Fe3Pt2Ni5 (space group P4/mmm)
functional: SevenNet-l3i5 (machine-learned potential)
elastic stiffness coefficient c44: 101.8 GPa
Poisson's ratio (Voigt–Reuss–Hill average): 0.337
longitudinal sound speed in the polycrystalline material: 5.012 km s⁻¹
polycrystalline transverse sound velocity: 2.487 km s⁻¹
Debye temperature (elastic): 361.7 K